First-principles data

r²SCAN predicts that BaAg2SnSe3Te (P1) (-3% equibiaxial strain in (001), other strain components zero) has a mean nearest-neighbour distance of 2.657 Å, a d_min(Te–first shell) of 2.665 Å and a maximum distance from Te to its first-shell neighbors of 3.078 Å.

r²SCAN gives ordered In0.5Ga0.5Bi (I-42d) (+3.6% equibiaxial strain in (001), other strain components zero) a mean nearest-neighbour distance of 2.866 Å, a d_min(Ga–first shell) of 2.824 Å and a maximum distance from Ga to its first-shell neighbors of 2.824 Å.